First-principles data

DD-PBE0 on HSE06 geometries gives an osmium dopant on a silicon site in β-Si3N4 (charge +1, spin 1/2, about Cs symmetry, nucleus: Os with 4 N at 1.84 to 1.96 Å, part of the defect and with the most spin) (remark: transition-metal guests' couplings missed their lab check; much of the isotropic part may be the PAW potential's error; the PAW potential made test molecules' isotropic parts too large; the orbital term is left out, and may be large; the isotropic part lacks core polarization) an A_iso(¹⁸⁹Os) of -295 MHz.